First-principles data

| formula | space group | case | method | remark | result |
|---|---|---|---|---|---|
| atomic O adsorbed on fluorinated monoclinic ZrO2(001), with 7.5 bridging F per nm² | - | adsorbate surface density 0.93 × 10¹⁸ m⁻² | r2SCAN+rVV10 | - | shortest O-Zr bond length between adsorbate and surface 2.09 Å; shortest O–O adsorbate–surface bond 1.48 Å |
| GaSb | F-43m | slip by 1/2[1-10] on (111), in the shuffle set, with 10×10²⁰ free electrons per cm³ | r2SCAN | not checked against measurements | γ_us (normal and lateral relaxation) 683 mJ/m²; fraction of the full slip at which the generalized stacking fault energy peaks, also relaxed laterally 0.5 |